[HISS] a Ge dangling bond (backed by two Ge and one Si) near the interface of SiO2 on relaxed Si0.25Ge0.75(001), 0.5 Å into the Si0.25Ge0.75 from interface 2, total charge 0, reaction: Ge• + H2O → Ge-OH + H (remark: one path at one site in one model; the released atom ends up bonded, not free; an end point may not be fully relaxed; the path dips below its end; not checked against measurements): ΔE_rxn = 1.74 eV
[hybrid DFT (HSE06)] oxygen vacancy (V_O) in the vicinity of the Al2O3/Ge(001) interface, 2.5 Å into the amorphous Al2O3 from interface 1, the upper (001) face of Ge against Al2O3, total charge +1, reaction: H in the O vacancy → the vacancy + H on a nearby anion (remark: one path at one site in one model; an end point may not be fully relaxed; the path dips below its start; the path dips below its end; not checked against measurements): ΔE_rxn = 2.05 eV
[LC-ωPBE] a C dangling bond (backed by three Si, a C adatom over a second-layer C) near the interface of SiO2 on the polar faces of 4H-SiC, 0.5 Å into the amorphous SiO2 from interface 1, the Si face, (0001), of 4H-SiC against SiO2, total charge 0, reaction: among the atoms of C• + H2O, a step that breaks Si-C and O-H and forms C-H (remark: one path at one site in one model; the start is hardly a minimum; not checked against measurements): ΔE_rxn = -3.47 eV
[DFT (r2SCAN)] regular As-As bond near the Al2O3/As-terminated GaAs(001) interface, 1.0 Å into the GaAs from interface 1, the upper As-terminated (001) face of GaAs against Al2O3, total charge 0, reaction: among the atoms of As-As + HF, a step that breaks As-H and forms As-H (remark: one path at one site in one model; not checked against measurements): ΔE_rxn = 0.59 eV
[r2SCAN+rVV10] regular Si–O bond near the interface in a HfO2/SiO2/Si(110) stack, 1.0 Å into the amorphous SiO2 from interface 1, the upper (110) face of Si against SiO2, total charge 0, reaction: among the atoms of Si-O + HF, a step that breaks O-H and F-H and forms O-H, Si-F, O-Hf and Si-F (remark: one path at one site in one model; not checked against measurements): ΔE_rxn = 0.44 eV
[RPBE] near-interface oxygen vacancy in a-La2O3/a-HfO2, 0.5 Å into the amorphous La2O3 from interface 1, total charge 0, reaction: the O vacancy + H2 → 2 H on its cations (remark: one path at one site in one model; the start was held apart, and is no minimum; the H2 is bound to the site; not checked against measurements): ΔE_rxn = -2.25 eV
[hybrid DFT (HSE06)] oxygen vacancy (V_O) in the vicinity of the HfO2/Si(001) interface, 6.5 Å into the amorphous HfO2 from interface 1, the upper (001) face of Si against HfO2, total charge 0, reaction: the O vacancy + H2 → 2 H on its cations (remark: one path at one site in one model; the start was held apart, and is no minimum; the H2 is bound to the site; not checked against measurements): ΔE_rxn = -2.01 eV
[hybrid DFT (HSE06)] oxygen vacancy (V_O) in the vicinity of the Si4O5N2/Si(001) interface, 4.7 Å into the amorphous Si4O5N2 from interface 1, total charge 0, reaction: among the atoms of Si-Si + HF, a step that breaks F-H and forms Si-H and Si-F (remark: one path at one site in one model; the start is hardly a minimum; the reactants have a lower arrangement; the products have a lower arrangement; not checked against measurements): ΔE_rxn = -4.10 eV
[r2SCAN+rVV10] normal Si-O bond near the interface of a-SiO2 on beta-Ga2O3(-201), 1.7 Å into the amorphous SiO2 from interface 1, total charge 0, reaction: Si-O + HF → Si-F + H-O (remark: one path at one site in one model; the bonds that change differ from those named; an end point may not be fully relaxed; the reactants have a lower arrangement; not checked against measurements): ΔE_rxn = -1.03 eV
[RPBE] In dangling bond (back-bonded to two As and one O) near the Al2O3/In-terminated InAs(001) interface, 0.7 Å into the InAs from interface 2, the lower cation-terminated (001) face of InAs against Al2O3, total charge 0, reaction: In• + NH3 → In-NH2 + H (remark: one path at one site in one model; the released atom ends up bonded, not free; a carrier stays in the bands, so the reacting atoms have another charge; not checked against measurements): ΔE_rxn = 1.31 eV
[hybrid DFT (HSE06)] Si dangling bond with mixed back-bonding (two O, one Si) near SiO2-covered Si(001), model 2, 0.9 Å into the amorphous SiO2 from interface 1, total charge 0, reaction: Si-F → bare Si + F in a nearby bond (remark: one path at one site in one model; the end is hardly a minimum; not checked against measurements): ΔE_rxn = 3.13 eV
[DFT (r2SCAN)] N dangling bond (backed by two Si) near the interface of Si3N4 on the polar faces of Al0.25Ga0.75N, 2.7 Å into the amorphous Si3N4 from interface 1, the metal face, (0001), of Al0.25Ga0.75N against Si3N4, total charge +1, reaction: among the atoms of N-H + H on an anion, a step that breaks Al-H, N-H and N-H and forms H-H and N-H (remark: one path at one site in one model; not checked against measurements): ΔE_rxn = 0.08 eV